Relaxed structures from a DFT study of S on Si's site at the Frank partial of interstitial type in Si (Fd-3m)

They can include metastable forms and reference structures, such as a clean host or a free molecule. Learned potentials proposed many of the starting structures, and made any amorphous part.

The defect in the dipole's cell (SSi623, charge +1), relaxed in r2SCAN:
624
Lattice="20.0514 -20.3168 -0.0005 20.2121 20.3168 -0.0013 0 0 15.3992" pbc="T T T"
Si 25.363 -12.374 0.016
Si 25.381 -10.026 0.048
Si 18.648 -9.761 0.016
Si 14.114 -9.177 0.005
Si 20.899 -9.003 0.033
Si 14.135 -6.782 0.04
Si 32.266 -3.816 0.017
Si 23.326 5.91 0.049
Si 25.561 6.782 0.024
Si 18.797 9.02 0.031
Si 21.046 9.769 0.01
Si 14.334 12.408 0.017
Si 27.667 -9.487 0.086
Si 27.669 -7.095 0.092
Si 20.931 -6.65 0.066
Si 29.928 -6.484 0.092
Si 23.213 -5.952 0.079
Si 16.368 -5.903 0.061
Si 29.942 -4.056 0.111
Si 23.269 -3.575 0.107
Si 16.383 -3.521 0.108
Si 25.565 -2.855 0.121
Si 11.801 -2.817 0.116
Si 18.662 -2.739 0.112
Si 21.035 2.75 0.106
Si 27.881 2.844 0.095
Si 23.313 3.531 0.09
Si 16.448 3.605 0.126
Si 16.491 5.982 0.088
Si 9.773 6.571 0.122
Si 18.771 6.669 0.065
Si 12.039 7.153 0.107
Si 12.033 9.539 0.087
Si 14.32 10.063 0.05
Si 18.714 -0.366 0.173
Si 25.624 -0.437 0.186
S 31.165 0.008 0.161
Si 20.991 0.378 0.162
Si 14.162 2.897 0.157
Si 9.757 4.171 0.172
Si 27.921 0.36 0.276
Si 14.174 0.474 0.269
Si 11.914 -0.295 0.421
Si 8.306 -1.342 1.476
Si 6.019 -1.137 1.605
Si 5.957 1.126 1.666
Si 3.848 1.961 1.748
Si 37.789 1.977 1.743
Si 22.091 18.351 1.74
Si 19.733 -19.144 1.759
Si 17.552 -15.998 1.847
Si 6.389 -4.774 1.84
Si 8.507 -3.641 1.838
Si 35.96 -1.982 1.805
Si 33.89 -1.109 1.826
Si 33.958 1.15 1.764
Si 31.722 1.347 1.815
Si 31.214 3.626 1.837
Si 33.318 4.77 1.848
Si 22.135 16.009 1.837
Si 19.941 19.16 1.763
Si 24.117 -16.054 1.875
Si 19.75 -15.203 1.862
Si 13.087 -13.219 1.878
Si 26.442 -13.239 1.94
Si 19.753 -12.87 1.9
Si 15.268 -12.238 1.894
Si 21.989 -12.137 1.919
Si 15.275 -9.88 1.926
Si 10.809 -9.588 1.891
Si 17.503 -9.018 1.944
Si 10.858 -7.206 1.887
Si 33.346 -4.728 1.915
Si 35.649 -4.268 1.887
Si 6.363 4.749 1.899
Si 28.84 7.192 1.881
Si 22.193 9.029 1.936
Si 28.89 9.575 1.885
Si 24.422 9.885 1.915
Si 17.707 12.155 1.916
Si 24.432 12.242 1.883
Si 19.942 12.882 1.895
Si 26.616 13.215 1.863
Si 13.259 13.263 1.945
Si 19.941 15.213 1.857
Si 28.74 -10.42 2.014
Si 22.014 -9.8 1.954
Si 24.29 -9.165 1.974
Si 30.999 -7.454 2.008
Si 24.317 -6.8 2.002
Si 17.523 -6.655 1.98
Si 26.599 -6.171 2.022
Si 12.978 -6.04 1.968
Si 19.787 -5.876 1.993
Si 26.645 -3.759 2.048
Si 12.968 -3.6 2.03
Si 19.823 -3.512 2.028
Si 22.116 -2.779 2.035
Si 15.228 -2.739 2.039
Si 24.469 2.754 2.021
Si 19.88 3.529 2.027
Si 26.72 3.618 2.012
Si 19.913 5.893 1.992
Si 26.712 6.048 1.957
Si 13.104 6.214 2.035
Si 22.175 6.668 1.97
Si 15.385 6.83 2.009
Si 8.695 7.513 2.031
Si 15.407 9.194 1.976
Si 17.684 9.819 1.953
Si 10.954 10.472 2.009
Si 28.923 -3.091 2.091
Si 22.165 -0.404 2.075
Si 17.571 0.421 2.104
Si 24.45 0.358 2.097
Si 17.592 2.798 2.051
Si 10.788 3.161 2.131
Si 13.067 3.805 2.072
Si 15.304 -0.342 2.164
Si 28.869 -0.64 2.339
Si 10.874 0.721 2.421
Si 8.824 -0.069 3.34
Si 30.874 0.053 3.475
Si 5.041 -1.929 3.551
Si 7.149 1.597 3.59
Si 20.755 -18.34 3.692
Si 32.566 -1.593 3.655
Si 2.885 -1.158 3.657
Si 36.912 -1.146 3.729
Si 2.844 1.158 3.672
Si 36.917 1.169 3.727
Si 34.797 1.977 3.708
Si 18.985 18.346 3.719
Si 20.828 -15.997 3.784
Si 23.047 -15.257 3.803
Si 16.48 -15.217 3.784
Si 16.44 -12.898 3.819
Si 23.078 -12.942 3.841
Si 18.651 -12.092 3.831
Si 11.957 -10.243 3.818
Si 9.71 -6.55 3.802
Si 5.188 -4.221 3.756
Si 9.73 -4.157 3.787
Si 32.266 -3.879 3.835
Si 7.44 3.886 3.821
Si 29.974 4.145 3.781
Si 34.524 4.256 3.78
Si 29.989 6.54 3.797
Si 32.123 7.707 3.801
Si 25.577 9.18 3.844
Si 27.741 10.239 3.81
Si 21.053 12.11 3.823
Si 27.788 12.605 3.792
Si 16.623 12.948 3.846
Si 23.266 12.919 3.804
Si 23.231 15.24 3.767
Si 16.661 15.26 3.815
Si 18.878 16.005 3.787
Si 25.358 -12.382 3.866
Si 25.373 -10.037 3.897
Si 18.653 -9.752 3.867
Si 27.659 -9.504 3.936
Si 14.117 -9.172 3.854
Si 20.901 -9.002 3.883
Si 27.656 -7.119 3.944
Si 14.136 -6.778 3.889
Si 20.926 -6.651 3.916
Si 23.205 -5.96 3.93
Si 16.37 -5.9 3.909
Si 27.891 2.83 3.941
Si 23.309 3.532 3.939
Si 23.323 5.913 3.898
Si 16.491 5.981 3.936
Si 18.77 6.669 3.913
Si 25.556 6.79 3.877
Si 18.797 9.02 3.879
Si 12.033 9.54 3.933
Si 21.046 9.77 3.858
Si 14.322 10.057 3.901
Si 14.34 12.4 3.87
Si 29.921 -6.533 3.952
Si 29.943 -4.131 3.983
Si 23.25 -3.585 3.962
Si 16.385 -3.519 3.955
Si 25.536 -2.872 3.98
Si 11.8 -2.818 3.965
Si 18.665 -2.737 3.957
Si 18.722 -0.365 4.013
Si 21.004 0.379 3.996
Si 21.033 2.751 3.954
Si 14.161 2.897 4.005
Si 16.447 3.605 3.973
Si 9.755 4.169 4.021
Si 9.772 6.57 3.971
Si 12.037 7.153 3.954
Si 25.529 -0.452 4.076
Si 14.172 0.474 4.115
Si 27.788 0.317 4.199
Si 11.913 -0.296 4.269
Si 8.301 -1.343 5.327
Si 31.417 1.357 5.385
Si 6.013 -1.138 5.458
Si 5.944 1.125 5.521
Si 33.701 1.147 5.522
Si 19.804 -19.147 5.647
Si 35.87 -1.954 5.627
Si 33.764 -1.116 5.571
Si 3.83 1.957 5.609
Si 22.119 18.345 5.606
Si 19.979 19.159 5.639
Si 24.112 -16.058 5.727
Si 17.57 -15.989 5.707
Si 19.762 -15.197 5.718
Si 13.081 -13.206 5.729
Si 15.265 -12.233 5.746
Si 10.809 -9.585 5.741
Si 10.859 -7.204 5.737
Si 6.389 -4.776 5.692
Si 35.637 -4.254 5.73
Si 8.506 -3.642 5.689
Si 37.886 1.988 5.653
Si 31.19 3.654 5.695
Si 6.358 4.745 5.75
Si 33.308 4.786 5.708
Si 28.837 7.201 5.729
Si 28.888 9.581 5.735
Si 24.431 12.246 5.734
Si 19.947 12.878 5.748
Si 26.617 13.213 5.715
Si 19.95 15.209 5.714
Si 22.144 16.004 5.692
Si 26.438 -13.244 5.791
Si 19.758 -12.866 5.754
Si 21.991 -12.138 5.771
Si 15.274 -9.876 5.778
Si 22.011 -9.802 5.806
Si 24.286 -9.174 5.825
Si 17.502 -9.018 5.795
Si 17.519 -6.656 5.831
Si 12.979 -6.038 5.817
Si 19.781 -5.88 5.844
Si 33.34 -4.739 5.759
Si 19.91 5.894 5.841
Si 26.711 6.048 5.803
Si 22.171 6.671 5.819
Si 22.192 9.032 5.786
Si 15.409 9.189 5.827
Si 17.686 9.814 5.805
Si 24.419 9.891 5.765
Si 17.712 12.147 5.772
Si 13.256 13.254 5.794
Si 28.737 -10.43 5.865
Si 30.998 -7.48 5.865
Si 24.307 -6.811 5.853
Si 26.587 -6.191 5.872
Si 26.624 -3.784 5.897
Si 12.969 -3.6 5.879
Si 19.812 -3.516 5.88
Si 28.903 -3.139 5.942
Si 22.099 -2.784 5.888
Si 15.229 -2.738 5.888
Si 22.121 -0.407 5.936
Si 17.57 0.422 5.945
Si 17.589 2.8 5.899
Si 24.46 2.753 5.869
Si 19.875 3.53 5.874
Si 26.719 3.614 5.852
Si 13.068 3.805 5.921
Si 13.104 6.214 5.883
Si 15.386 6.827 5.859
Si 8.692 7.505 5.881
Si 10.953 10.455 5.862
Si 15.304 -0.341 6.009
Si 24.385 0.357 5.97
Si 10.789 3.16 5.979
Si 28.814 -0.699 6.207
Si 10.877 0.72 6.269
Si 8.829 -0.07 7.187
Si 30.853 0.059 7.191
Si 5.049 -1.93 7.412
Si 7.155 1.596 7.434
Si 32.537 -1.592 7.462
Si 2.895 -1.158 7.526
Si 36.86 -1.146 7.55
Si 36.826 1.168 7.534
Si 34.676 1.939 7.459
Si 20.763 -18.342 7.592
Si 20.829 -15.998 7.644
Si 16.466 -15.23 7.635
Si 5.189 -4.222 7.61
Si 9.732 -4.158 7.637
Si 2.85 1.156 7.552
Si 29.952 4.166 7.631
Si 34.51 4.23 7.625
Si 29.982 6.553 7.65
Si 27.79 12.601 7.646
Si 23.232 15.239 7.624
Si 18.871 16.007 7.632
Si 18.945 18.35 7.556
Si 23.047 -15.258 7.657
Si 16.43 -12.908 7.669
Si 23.076 -12.944 7.695
Si 25.356 -12.386 7.718
Si 18.642 -12.099 7.682
Si 11.955 -10.24 7.671
Si 25.37 -10.042 7.749
Si 18.647 -9.758 7.718
Si 14.115 -9.171 7.706
Si 20.895 -9.008 7.734
Si 14.134 -6.778 7.741
Si 9.711 -6.552 7.653
Si 32.25 -3.879 7.671
Si 7.441 3.885 7.67
Si 23.319 5.916 7.746
Si 25.552 6.794 7.721
Si 32.118 7.712 7.654
Si 18.797 9.019 7.734
Si 25.576 9.182 7.691
Si 21.046 9.769 7.711
Si 27.744 10.233 7.665
Si 21.054 12.109 7.678
Si 14.339 12.394 7.718
Si 23.267 12.918 7.659
Si 16.62 12.953 7.692
Si 16.654 15.267 7.655
Si 27.655 -9.512 7.787
Si 27.65 -7.13 7.795
Si 20.919 -6.657 7.767
Si 29.916 -6.549 7.803
Si 23.197 -5.968 7.781
Si 16.368 -5.902 7.761
Si 29.931 -4.153 7.835
Si 23.238 -3.592 7.811
Si 16.381 -3.521 7.807
Si 25.522 -2.882 7.828
Si 11.802 -2.818 7.816
Si 18.658 -2.739 7.81
Si 20.967 0.38 7.849
Si 21.023 2.752 7.801
Si 27.878 2.83 7.784
Si 23.297 3.537 7.783
Si 16.448 3.605 7.825
Si 16.491 5.982 7.789
Si 9.772 6.568 7.822
Si 18.771 6.668 7.766
Si 12.038 7.149 7.806
Si 12.034 9.533 7.786
Si 14.323 10.053 7.751
Si 25.5 -0.46 7.92
Si 18.698 -0.366 7.865
Si 14.162 2.897 7.855
Si 9.756 4.168 7.871
Si 27.757 0.307 8.039
Si 14.178 0.474 7.965
Si 11.917 -0.296 8.118
Si 31.394 1.348 9.124
Si 8.315 -1.343 9.178
Si 6.029 -1.138 9.311
Si 33.669 1.142 9.342
Si 33.735 -1.12 9.387
Si 5.97 1.126 9.374
Si 19.703 -19.145 9.502
Si 6.393 -4.777 9.543
Si 8.51 -3.642 9.539
Si 35.845 -1.949 9.467
Si 3.864 1.961 9.463
Si 37.748 1.969 9.509
Si 31.178 3.633 9.526
Si 22.133 16.008 9.542
Si 22.086 18.351 9.454
Si 19.935 19.16 9.483
Si 24.12 -16.053 9.578
Si 17.545 -16.003 9.561
Si 19.744 -15.208 9.571
Si 13.077 -13.222 9.576
Si 26.442 -13.242 9.642
Si 19.745 -12.876 9.606
Si 15.258 -12.241 9.596
Si 21.981 -12.145 9.622
Si 15.271 -9.882 9.629
Si 10.808 -9.59 9.596
Si 17.498 -9.022 9.646
Si 10.858 -7.207 9.59
Si 33.338 -4.741 9.593
Si 35.632 -4.251 9.573
Si 6.364 4.747 9.601
Si 33.295 4.768 9.554
Si 26.704 6.054 9.646
Si 28.84 7.188 9.593
Si 22.194 9.029 9.638
Si 28.889 9.571 9.594
Si 24.422 9.885 9.618
Si 17.705 12.155 9.622
Si 24.434 12.242 9.586
Si 19.941 12.883 9.599
Si 26.619 13.212 9.567
Si 13.255 13.253 9.639
Si 19.939 15.214 9.564
Si 28.738 -10.428 9.717
Si 22.004 -9.809 9.657
Si 24.279 -9.181 9.675
Si 30.998 -7.48 9.718
Si 24.299 -6.819 9.703
Si 17.517 -6.66 9.683
Si 26.578 -6.201 9.722
Si 12.978 -6.04 9.67
Si 19.778 -5.883 9.696
Si 26.608 -3.799 9.743
Si 12.969 -3.601 9.731
Si 19.809 -3.519 9.731
Si 22.095 -2.786 9.74
Si 15.228 -2.739 9.741
Si 24.442 2.755 9.71
Si 19.877 3.529 9.728
Si 26.694 3.627 9.683
Si 19.912 5.892 9.693
Si 13.104 6.215 9.736
Si 22.173 6.668 9.672
Si 15.386 6.831 9.712
Si 8.695 7.507 9.732
Si 15.407 9.196 9.682
Si 17.684 9.819 9.656
Si 10.954 10.455 9.714
Si 28.881 -3.152 9.779
Si 22.093 -0.41 9.776
Si 17.569 0.422 9.805
Si 24.342 0.359 9.799
Si 17.59 2.799 9.752
Si 10.791 3.161 9.83
Si 13.069 3.805 9.772
Si 15.303 -0.341 9.864
Si 28.766 -0.717 10.008
Si 10.883 0.721 10.12
Si 30.815 0.041 10.914
Si 8.838 -0.072 11.041
Si 5.046 -1.93 11.254
Si 32.491 -1.6 11.268
Si 7.169 1.597 11.291
Si 20.759 -18.342 11.403
Si 2.892 -1.158 11.361
Si 36.816 -1.145 11.405
Si 2.848 1.156 11.379
Si 36.685 1.166 11.422
Si 34.478 1.886 11.381
Si 18.911 18.358 11.409
Si 20.83 -15.998 11.488
Si 16.435 -15.253 11.488
Si 23.048 -15.256 11.505
Si 16.413 -12.927 11.521
Si 23.078 -12.941 11.543
Si 18.628 -12.11 11.534
Si 11.957 -10.252 11.523
Si 9.71 -6.551 11.504
Si 5.188 -4.222 11.457
Si 9.733 -4.158 11.488
Si 32.253 -3.886 11.504
Si 7.445 3.888 11.522
Si 29.95 4.098 11.481
Si 34.471 4.194 11.484
Si 29.999 6.509 11.506
Si 32.116 7.695 11.503
Si 25.578 9.176 11.545
Si 27.743 10.233 11.518
Si 21.053 12.11 11.525
Si 27.79 12.6 11.497
Si 23.266 12.918 11.506
Si 16.614 12.962 11.544
Si 23.23 15.24 11.469
Si 16.64 15.278 11.508
Si 18.858 16.013 11.483
Si 25.358 -12.382 11.568
Si 25.373 -10.036 11.599
Si 18.642 -9.767 11.569
Si 27.658 -9.504 11.638
Si 14.113 -9.177 11.556
Si 20.891 -9.012 11.585
Si 27.655 -7.119 11.646
Si 14.134 -6.782 11.592
Si 20.919 -6.661 11.618
Si 23.197 -5.968 11.632
Si 16.367 -5.903 11.612
Si 27.844 2.824 11.596
Si 23.305 3.532 11.64
Si 23.323 5.912 11.6
Si 16.492 5.982 11.638
Si 18.771 6.668 11.616
Si 25.558 6.786 11.576
Si 18.797 9.019 11.581
Si 12.034 9.538 11.639
Si 21.046 9.769 11.56
Si 14.32 10.067 11.606
Si 14.331 12.415 11.576
Si 29.918 -6.536 11.652
Si 29.936 -4.134 11.677
Si 23.239 -3.594 11.663
Si 16.382 -3.522 11.658
Si 25.522 -2.88 11.674
Si 11.802 -2.817 11.667
Si 18.66 -2.739 11.662
Si 25.441 -0.467 11.732
Si 18.709 -0.366 11.723
Si 20.984 0.378 11.713
Si 21.029 2.75 11.656
Si 14.162 2.897 11.706
Si 16.449 3.605 11.676
Si 9.759 4.171 11.722
Si 9.775 6.572 11.673
Si 12.04 7.152 11.658
Si 27.648 0.335 11.786
Si 14.176 0.474 11.819
Si 11.917 -0.295 11.971
Si 8.31 -1.344 13.027
Si 30.906 1.023 13.088
Si 6.022 -1.137 13.155
Si 33.655 -1.105 13.222
Si 5.96 1.126 13.217
Si 19.737 -19.147 13.318
Si 35.786 -1.926 13.324
Si 33.321 1.127 13.257
Si 3.85 1.961 13.301
Si 37.795 1.97 13.302
Si 22.095 18.348 13.292
Si 19.948 19.159 13.315
Si 24.119 -16.054 13.426
Si 17.556 -16.004 13.398
Si 19.751 -15.202 13.414
Si 15.233 -12.269 13.445
Si 10.809 -9.591 13.443
Si 10.858 -7.208 13.439
Si 6.39 -4.775 13.391
Si 35.616 -4.235 13.427
Si 8.507 -3.642 13.389
Si 31.08 3.428 13.395
Si 33.224 4.685 13.402
Si 33.256 7.039 13.426
Si 28.85 7.179 13.436
Si 28.893 9.565 13.441
Si 24.432 12.242 13.434
Si 19.942 12.883 13.446
Si 26.616 13.214 13.415
Si 19.939 15.215 13.408
Si 22.135 16.006 13.388
Si 26.442 -13.24 13.491
Si 19.754 -12.869 13.452
Si 21.991 -12.132 13.47
Si 15.261 -9.902 13.477
Si 22.019 -9.793 13.505
Si 24.299 -9.154 13.525
Si 17.491 -9.031 13.495
Si 17.515 -6.665 13.532
Si 12.978 -6.04 13.519
Si 19.778 -5.884 13.546
Si 33.319 -4.694 13.466
Si 26.723 3.604 13.544
Si 6.364 4.749 13.45
Si 19.912 5.892 13.543
Si 26.717 6.038 13.5
Si 22.174 6.668 13.522
Si 22.193 9.029 13.487
Si 15.407 9.195 13.528
Si 17.685 9.818 13.503
Si 24.421 9.885 13.467
Si 17.707 12.153 13.467
Si 13.246 13.287 13.502
Si 28.739 -10.422 13.567
Si 30.995 -7.465 13.569
Si 24.332 -6.782 13.551
Si 26.62 -6.14 13.568
Si 26.69 -3.709 13.586
Si 12.969 -3.601 13.581
Si 19.814 -3.519 13.582
Si 28.981 -2.979 13.586
Si 22.103 -2.784 13.592
Si 15.228 -2.739 13.591
Si 22.13 -0.407 13.644
Si 28.933 -0.42 13.649
Si 24.463 2.75 13.567
Si 17.592 2.799 13.602
Si 19.879 3.529 13.579
Si 13.069 3.805 13.622
Si 13.105 6.215 13.586
Si 15.386 6.83 13.56
Si 8.695 7.511 13.582
Si 10.954 10.465 13.566
Si 15.305 -0.342 13.716
Si 17.571 0.422 13.657
Si 24.399 0.354 13.675
Si 10.791 3.161 13.681
Si 10.879 0.721 13.97
Si 8.832 -0.07 14.888
Si 5.043 -1.929 15.101
Si 7.16 1.598 15.136
Si 34.572 1.899 15.099
Si 20.757 -18.34 15.242
Si 2.888 -1.157 15.206
Si 36.838 -1.144 15.233
Si 2.845 1.158 15.224
Si 36.757 1.169 15.2
Si 18.928 18.355 15.237
Si 20.831 -15.996 15.333
Si 16.448 -15.248 15.323
Si 5.186 -4.22 15.306
Si 9.732 -4.158 15.337
Si 32.724 -1.534 15.301
Si 29.958 4.112 15.337
Si 34.488 4.197 15.302
Si 27.789 12.602 15.343
Si 23.229 15.24 15.318
Si 16.646 15.272 15.347
Si 18.863 16.012 15.329
Si 23.049 -15.253 15.352
Si 16.421 -12.923 15.361
Si 23.082 -12.937 15.391
Si 18.636 -12.104 15.378
Si 11.957 -10.251 15.369
Si 9.709 -6.551 15.352
Si 7.443 3.887 15.371
Si 29.999 6.516 15.356
Si 32.12 7.696 15.355
Si 25.579 9.174 15.393
Si 27.743 10.234 15.361
Si 21.052 12.11 15.373
Si 23.265 12.918 15.355
Si 16.617 12.958 15.387
